First-principles data

Crystal & Symmetry & System & Method & Remark & Result \\
\hline
Ti6C3N2 & C2/m & - & PBEsol & - & DOS near E$_{F}$ (about ±0.4 eV) 0.350 states/eV per atom; shear modulus (VRH average) 171.4 GPa; VRH Young's modulus 412.5 GPa; isotropic Poisson ratio (VRH) 0.203; longitudinal acoustic velocity (polycrystalline average) 9.565 km s⁻¹; transverse acoustic velocity v$_{T}$ in polycrystalline form 5.837 km s⁻¹ \\
gray tin (Sn) & - & Fe at a substitutional site (Fe$_{Sn}$), x_Fe = 12.5% & HSEsol & - & DOS near E$_{F}$ (about ±0.4 eV) 0.294 states/eV per atom; spin polarization P close to the Fermi level 40.32 %; net spin magnetization integrated over the cell 3.998 μ_B; largest atomic spin magnetic moment 3.607 μ_B \\
Sn$_{3}$Si$_{3}$CGe$_{5}$ & No. 8 & As atom occupying a Ge lattice site (As$_{Ge}$) (site 1 of 5), sublattice concentration 1/15 & PBEsol & - & DOS near E$_{F}$ (about ±0.4 eV) 0.156 states/eV per atom \\
TaNbRu5Co & P4/mmm & neutral Ru vacancy (next to 4 Nb and 8 Ru), 32-atom cell & mBEEF & - & DOS near E$_{F}$ (about ±0.4 eV) 1.033 states/eV per atom \\
AlZnBaSi$_{2}$ & No. 119 & Co atom occupying a Si lattice site (Co$_{Si}$), x_Co = 10% & r2SCAN & - & DOS near E$_{F}$ (about ±0.4 eV) 0.304 states/eV per atom \\
YbNi2 & Fd-3m & neutral Yb vacancy, 24-atom cell & HISS & doubtful & DOS near E$_{F}$ (about ±0.4 eV) 0.425 states/eV per atom \\
W$_{3}$Ta$_{2}$C$_{5}$ & No. 38 & neutral Ta vacancy defect (v$_{Ta}$), 30-atom simulation cell & r2SCAN+D3(BJ) & - & DOS near E$_{F}$ (about ±0.4 eV) 0.414 states/eV per atom \\
Ga$_{5}$RhSc & No. 123 & neutral Ga vacancy defect (v$_{Ga}$) (12-fold site), 28-atom simulation cell & LDA & - & DOS near E$_{F}$ (about ±0.4 eV) 0.340 states/eV per atom \\
A15 SnMo$_{3}$ & - & Pb atom occupying a Sn lattice site (Pb$_{Sn}$), sublattice concentration 1/8 & LDA (VWN) & - & DOS near E$_{F}$ (about ±0.4 eV) 0.599 states/eV per atom \\
AgIrMoW & No. 25 & neutral W-on-Ag antisite defect (W$_{Ag}$) (next to 4 Ag, 6 Mo and 2 W), 32-atom simulation cell & HISS & - & DOS near E$_{F}$ (about ±0.4 eV) 0.535 states/eV per atom \\
Ni$_{2}$ZrSi$_{3}$ & No. 12 & - & HSE06 & - & DOS near E$_{F}$ (about ±0.4 eV) 0.278 states/eV per atom \\
Ni$_{4}$Ru$_{3}$FeNb$_{4}$Mg$_{4}$ & No. 215 & - & revTPSS & - & DOS near E$_{F}$ (about ±0.4 eV) 0.781 states/eV per atom \\
Ti2MoAu & P4/mmm & neutral Ti-on-Mo antisite, 32-atom cell & HSE06 & - & DOS near E$_{F}$ (about ±0.4 eV) 0.690 states/eV per atom \\
VNb$_{2}$S$_{6}$ & No. 162 & - & PBEsol & - & DOS near E$_{F}$ (about ±0.4 eV) 0.640 states/eV per atom \\
Sc$_{6}$SbAs$_{3}$S$_{2}$ & No. 2 & neutral As-on-Sc antisite defect (As$_{Sc}$) (next to 3 As and 3 S), 36-atom simulation cell & rev-vdW-DF2 & - & DOS near E$_{F}$ (about ±0.4 eV) 0.349 states/eV per atom \\
ZnY$_{6}$Te$_{3}$S$_{2}$ & No. 12 & P atom occupying a S lattice site (P$_{S}$), sublattice concentration 1/6 & r2SCAN & - & DOS near E$_{F}$ (about ±0.4 eV) 0.381 states/eV per atom \\
Sc2CoSi2 & C2/m & Bi substituting for Si (next to 1 Co, 7 Sc and 1 Si), 8.33% Bi & HSEsol & - & DOS near E$_{F}$ (about ±0.4 eV) 0.434 states/eV per atom \\
SnNiRhHf & No. 216 & neutral Ni-on-Sn antisite defect (Ni$_{Sn}$), 32-atom simulation cell & HISS & - & DOS near E$_{F}$ (about ±0.4 eV) 0.436 states/eV per atom \\
PdYCa$_{2}$Sr & No. 123 & - & PBEsol & - & DOS near E$_{F}$ (about ±0.4 eV) 0.894 states/eV per atom \\
GaCu$_{3}$Hf$_{2}$ & No. 69 & neutral Hf vacancy defect (v$_{Hf}$) (next to 8 Cu, 4 Ga and 2 Hf), 36-atom simulation cell & LDA & - & DOS near E$_{F}$ (about ±0.4 eV) 0.668 states/eV per atom \\
Cu$_{2}$MgBaSi$_{2}$ & No. 164 & Zn atom occupying a Cu lattice site (Zn$_{Cu}$), x_Zn = 25% & PBEsol & - & DOS near E$_{F}$ (about ±0.4 eV) 0.394 states/eV per atom \\
W2Ir3Co3 & Amm2 & Ag substituting for Ir (site 1 of 2), 1 in 12 & PBEsol & - & DOS near E$_{F}$ (about ±0.4 eV) 0.745 states/eV per atom; spin polarization P close to the Fermi level -3.53 %; net spin magnetization integrated over the cell 3.61 μ_B; largest atomic spin magnetic moment 0.799 μ_B \\
Co$_{2}$RuHfB & No. 10 & - & r2SCAN & doubtful: the average over energy may be far from the value at the Fermi level itself, and can even change the other way & DOS near E$_{F}$ (about ±0.4 eV) 0.351 states/eV per atom; spin polarization P close to the Fermi level -43.96 % \\
InAlSc$_{4}$Si$_{4}$ & No. 83 & - & LDA & - & DOS near E$_{F}$ (about ±0.4 eV) 0.385 states/eV per atom \\
Ti$_{3}$ZrTe$_{8}$ & No. 166 & - & r2SCAN+D3(BJ) & - & DOS near E$_{F}$ (about ±0.4 eV) 0.420 states/eV per atom \\
ZrHf$_{2}$C$_{3}$ & No. 164 & Nb atom occupying a Zr lattice site (Nb$_{Zr}$), x_Nb = 25% & PBEsol & - & DOS near E$_{F}$ (about ±0.4 eV) 0.188 states/eV per atom \\
Ga$_{3}$La & No. 194 & neutral La vacancy defect (v$_{La}$), 24-atom simulation cell & PBEsol & - & DOS near E$_{F}$ (about ±0.4 eV) 0.435 states/eV per atom \\
Ba2Pd6CuP & R-3m & - & HSE06 & - & DOS near E$_{F}$ (about ±0.4 eV) 0.249 states/eV per atom \\
CdBa$_{2}$ & No. 139 & - & vdW-DF3-opt1 & - & DOS near E$_{F}$ (about ±0.4 eV) 1.052 states/eV per atom \\
In$_{4}$Y$_{3}$Sr & No. 123 & neutral Sr-on-Y antisite defect (Sr$_{Y}$) (site 3 of 3), 32-atom simulation cell & r2SCAN+SOC & - & DOS near E$_{F}$ (about ±0.4 eV) 0.536 states/eV per atom \\
Zr2SeS & Imma & - & SCAN & - & DOS near E$_{F}$ (about ±0.4 eV) 0.584 states/eV per atom \\
In$_{5}$S$_{8}$ & No. 119 & Al atom occupying an In lattice site (Al$_{In}$) (4-fold site), sublattice concentration 1/10 & LDA & - & DOS near E$_{F}$ (about ±0.4 eV) 0.627 states/eV per atom \\